Simulation summary

Task: estimate the PBE+D3(BJ) result for SnSiO4 (space group P2, #3).
Answer: conduction-band effective mass 0.47 m_e

Task: estimate the r2SCAN result for AgHgSbS3 (space group Cc, #9).
Answer: conduction-band effective mass 0.78 m_e

Q: What does PBEsol give for TlSbHf2O6 (space group Amm2)?
A: The conduction-band effective mass is 0.36 m_e.

Q: What does vdW-DF-C09 give for MoSSe (space group P-6m2, #187) (+3% biaxial strain in the (0001) plane, other dimensions held) (remark: doubtful: the gap is so narrow that the bands may be inverted)?
A: The conduction-band effective mass is 0.58 m_e.